First-principles data

When a (112̄0) slab of Mg₂Cd₂S₃Te [P3m1] (t_film = 4.2 Å) is calculated with sX-LDA, the electron affinity χ is 3.47 eV.
When a (112̄0) slab of SrNiH₆ [R3̄m] (t_film = 7.0 Å) is calculated with r2SCAN+rVV10, the electron affinity χ is 3.47 eV.
When a (001) slab of cubic calcium zirconium hexafluoride [Fm3̄m] (t_film = 12.8 Å) is calculated with N12, the electron affinity χ is 2.90 eV.
We ran GGA-PBEsol on a (010) slab of Cs₂PbSn₂Te₄ [C2/m] (t_film = 4.4 Å) and found that its electron affinity χ is 3.66 eV.
When a neutral Ti vacancy (V_Ti) in a sheet of ZrTi₂SnSe₈ (24-atom supercell) is calculated with r²SCAN, the electron affinity χ is 5.54 eV.
When a (112̄0) surface slab of Ca₂SF₂ (around 10 Å in thickness, indices relative to the ordered structure's axes, outermost Ca exchanged for Pb) is calculated with r²SCAN, the electron affinity χ is 2.56 eV.
When the (100) surface of ZrS2 [P21/m] (9.6 Å film) is calculated with optB88-vdW, the electron affinity χ is 5.15 eV.
When a (010) slab of HgZnS₂ [Cm] (t_film = 9.8 Å) is calculated with GGA-PBEsol, the electron affinity χ is 4.55 eV.
We ran r2SCAN+rVV10 on a nanosheet of PdGeSe₄ and found that its electron affinity χ is 5.26 eV.
We ran SCAN+rVV10 on a (100) surface slab of CsCdAs (around 9 Å in thickness, indices relative to the ordered structure's axes, outermost As exchanged for Bi) and found that its electron affinity χ is 2.60 eV.
When a (101̄0) slab of Na₃Ba₃As₂Bi [P6̄2m] (t_film = 21.2 Å) is calculated with optPBE-vdW, the electron affinity χ is 2.20 eV.
We ran HISS on a (100) slab of Fr₂AgAuCl₆ [I4/mmm] (t_film = 10.9 Å) and found that its electron affinity χ is 4.73 eV.
When a neutral Se vacancy (Vac_Se) in a sheet of VSe₂H (48-atom supercell) is calculated with HSE, the electron affinity χ is 4.53 eV.
When a (110) slab of HfZrO₄ (hafnium zirconate) [I4₁/amd] (t_film = 7.1 Å) is calculated with MS2, the electron affinity χ is 1.85 eV.
When the (100) surface of CsRbSb2S4 [C2] (11.8 Å film) is calculated with GGA-PBEsol, the electron affinity χ is 2.89 eV.
We ran r²SCAN on a (001) slab of Ba₂VO₄ [I4/mmm] (t_film = 19.9 Å) and found that its electron affinity χ is 0.87 eV.
We ran r²SCAN on the (001) surface of BaCdS2 [Pnma] (6.9 Å film) and found that its electron affinity χ is 3.59 eV.
We ran GGA-PBEsol on a (010) slab of InAlPSb [Cc] (t_film = 17.0 Å) and found that its electron affinity χ is 4.12 eV.
When a (110) slab of Ba₂CaRuO₆ [Fm3̄m] (t_film = 5.9 Å) is calculated with vdW-DF2 (remark: not the ground state), the electron affinity χ is 3.49 eV.
We ran HSE on the (11-20) surface of RbMgCrF6 [P312] (5.2 Å film) and found that its electron affinity χ is 3.65 eV.
When the (001) surface of BaCu2Se2 [Pnma] (10.6 Å film) is calculated with HISS, the electron affinity χ is 1.94 eV.
We ran optB86b-vdW on a nanosheet of V₂MnBr₆ [C2/m] (2 layers thick) (remark: not the ground state) and found that its electron affinity χ is 4.49 eV.
We ran HISS on a neutral Se vacancy (V_Se) (site 2 of 4) in a sheet of InGa₃Se₄ (32-atom supercell) (remark: doubtful) and found that its electron affinity χ is 4.57 eV.
We ran LDA on the (11-20) surface of MgHgI2 [R-3m] (6.1 Å film) and found that its electron affinity χ is 3.25 eV.